Calculated properties

formula; symmetry; case; method; remark; C_Q(⁹¹Zr) [MHz]; Voronoi atomic spin population ρ [electrons]
monoclinic zirconia; P21/c; defect pair of a F interstitial defect and an Al-for-Zr substitution, charge -1, spin 1/2, about C1 symmetry, nucleus: Zr with 7 O at 2.09 to 2.29 Å and 1 F at 2.15 Å, 2.21 Å from the atom with the most spin; r2SCAN on HSE06 geometries; this charge is never the stable one; -26.6; -0.013